When Si3H8(ads) on NiSi2(111) with Si termination and a precoverage of 15.6 Si/nm² (surface cell area 1.15 nm²) is calculated with rev-vdW-DF2, the Si-H bond length within the adsorbate is 1.50 Å and the Si-Si bond length within the adsorbate is 2.35 Å.